* NbMo2 (I4/mmm): PBEsol line resistivity at 8 nm linewidth and 300 K (square cross-section, spin-orbit effects included) 15.1 uOhm cm
* TbB3O6 (C2): r2SCAN density ρ 4.08 g cm⁻³, energy relative to the most stable decomposition products 69 meV/atom
* LiAg2SbSeS3 (P2_1/c): r2SCAN density ρ 4.41 g cm⁻³, energy relative to the most stable decomposition products 45 meV/atom, cohesive energy of the solid 3.07 eV/atom
* VW2B3 (Cmcm): r²SCAN+D4 formation enthalpy -0.63 eV/atom
* NdOF (P-62m): HSE06 (remark: 4f levels left out) computed Eg^dir 4.06 eV, computed band gap including spin-orbit coupling 4.05 eV
* Li2InBi (Fm-3m): r²SCAN+rVV10 bulk modulus 35 GPa
* Zn2BeO3 (Cmc2_1): r2SCAN computed E_gap 2.68 eV
* Na4Sn2Sb2IBr (R3m), temperature: 600, bands: hse06, carriers: electrons, doping: 19: strained cells' levels (r²SCAN, without spin-orbit coupling) deformation potential Ξ of the conduction band 1.8 eV
* SnP2Se3S3 (R3): r²SCAN+rVV10 vertical energy gap from the conduction band edge to the next band up 2.09 eV, minimum splitting between the top two valence bands near the VBM 0.41 eV, lowest hole effective mass in any crystal direction 0.57 m_0, hole effective mass in the heaviest direction 38.57 m_0, magnitude of the exchange splitting of the valence band edge 0.00 eV, vertical energy spacing from the valence band edge to the next band below 0.53 eV
* KSrCu2Sb2 (P-3m1): r²SCAN+rVV10 density ρ 5.03 g cm⁻³, energy relative to the most stable decomposition products 47 meV/atom, cohesive energy of the solid 3.34 eV/atom, Fermi-level density of states 0.22 per eV per atom
* ε-Cu3Sn (Pmmn): r2SCAN direction-averaged CLTE at 300 K (full QHA with r2SCAN) 22.6 ppm/K, degree of cancellation of the positive thermal expansivity contribution by negative-γ phonon modes at T = 300 K (r2SCAN meta-GGA) 0.00 %, tensile modulus × squared mean CLTE (300 K, r2SCAN) 45.0 J/(m³ K²); vs expt.: linear thermal expansion coefficient = 19 10⁻⁶/K (orthorhombic Cu3Ti type)
* LiTaO2 (R3m), start: r²SCAN, carriers: holes: G0W0 from r²SCAN single-shot GW effective mass of holes in the lightest direction 0.54 m_0, mh* (G0W0, heaviest direction) 0.92 m_0, assured hole density-of-states effective mass (G0W0) 0.63 m_0, G₀W₀ valence-band complexity factor 1.0, assured p-type complexity factor calculated with G0W0 1.0